r2SCAN+rVV10 gives Rb2SmPuTe4 [P2/m] an effective mass of electrons of 12.00 m_0.